## potassium barium phosphide (KBaP) in F-43m
LDA results
remark: doubtful
static dielectric constant: 10.4

## ordered SrCd0.5Zn0.5OSe in P3m1
GGA-PBEsol results
static dielectric constant: 11.4

## ZnSiO3 in Ibam
GGA-PBEsol results
remark: doubtful: a label or description may not fit the structure that was computed
static dielectric constant: 5.7

## 21H-silicon carbide, under biaxial strain of -1.5% in the (0001) plane
r²SCAN results
static dielectric constant: 9.8
experiment: unstrained SiC (α, P63mc): static permittivity 9.7 (298 K, DC)

## C6H12N4O8Ge in P-1
r2SCAN+D3(BJ) results
static dielectric constant: 3.3

## RbTiPO5 in Pna21, at 10 GPa
r²SCAN results
static dielectric constant: 16.9
experiment: RbTiPO5 (orthorhombic, Pna21) at ambient pressure: static permittivity 13 (single crystal, effective value)

## intermetallic LiTaPtZn in F-43m
GGA-PBEsol results
remark: doubtful
static dielectric constant: 30.0

## ordered In0.5Sc0.5BN2 in I-42m
GGA-PBEsol results
static dielectric constant: 16.2

## cubic double perovskite Sr2AlSbO6
GGA-PBEsol results
static dielectric constant: 19.3

## ordered Cd0.5Zn0.5BeS2 in P3m1
GGA-PBEsol results
static dielectric constant: 8.7

## cesium lead chloride (Cs2PbCl4) in C2/m
GGA-PBEsol results
static dielectric constant: 11.8

## H-type La2Si2O7 in P-1
GGA-PBEsol results
static dielectric constant: 15.0

## K2O (dipotassium oxide) in R-3m
GGA-PBEsol results
remark: doubtful
static dielectric constant: 6.8
experiment: K2O (Fm-3m): static permittivity 16 (at 450 MHz)

## Na3ClBr2 in P-3m1
GGA-PBEsol results
static dielectric constant: 6.5

## Al6As5Sb in P3m1
GGA-PBEsol results
remark: doubtful
static dielectric constant: 12.0

## francium potassium niobium oxide (FrK2NbO4) in I-42m
GGA-PBEsol results
static dielectric constant: 11.4